Simulation summary

PBEsol predicts that tetragonal ordered AlSb₀.₅As₀.₅ (P4̄m2) has a crystal density of 4.000 g/cm³, a ⟨d_NN⟩ of 2.535 Å, a unit-cell parameter a of 4.190 Å, a c-axis lattice parameter of 5.926 Å and an average Al-site bond length (4 nearest neighbors) of 2.568 Å.
PBE gives tetragonal TaTiC₂ (P4/mmm) a crystal density of 9.761 g/cm³, a ⟨d_NN⟩ of 2.205 Å, a unit-cell parameter a of 3.123 Å, a c-axis lattice parameter of 4.409 Å and an average Ti-site bond length (6 nearest neighbors) of 2.207 Å.
r2SCAN gives BaSe (P63/mmc) (at 0.5 GPa, started as P63/mmc) a crystal density of 4.980 g/cm³, a ⟨d_NN⟩ of 3.309 Å and a minimum distance from Ba to any other atom of 3.309 Å. Measurements on BaSe (cubic, Fm-3m) at ambient pressure find a density of 5.02 g/cm³ (298 K).
PBE gives tetragonal Hf₃NbO₈ (P4̄m2) a crystal density of 9.311 g/cm³, a ⟨d_NN⟩ of 2.062 Å, a unit-cell parameter a of 3.596 Å, a c-axis lattice parameter of 10.43 Å and an average Nb-site bond length (4 nearest neighbors) of 2.045 Å.
PBE gives orthorhombic W₃GePb₅ (Fmm2) a crystal density of 13.89 g/cm³, a ⟨d_NN⟩ of 2.824 Å, a unit-cell parameter a of 5.070 Å, a b of 15.28 Å and an average Pb-site bond length (10 nearest neighbors) of 3.172 Å.
PBE predicts that Pd (Fd-3m) has a crystal density of 10.88 g/cm³, a ⟨d_NN⟩ of 2.731 Å, a unit-cell parameter a of 7.304 Å and a Pd-site bond distance averaged over the first neighbor shell of 2.856 Å. As measured, Pd (cubic, Fm-3m) has a density of 12.02 g/cm³ (293 K).
PBEsol gives Al2AsP (Imm2) a crystal density of 3.889 g/cm³, a ⟨d_NN⟩ of 2.556 Å, a unit-cell parameter a of 3.401 Å, a b of 3.511 Å, a c-axis lattice parameter of 11.43 Å and an average Al-site bond length (6 nearest neighbors) of 2.608 Å.
r2SCAN gives trigonal NbTi₂W₃N₆ (P3m1) a crystal density of 11.31 g/cm³, a ⟨d_NN⟩ of 2.165 Å, a unit-cell parameter a of 2.871 Å and a c-axis lattice parameter of 16.94 Å.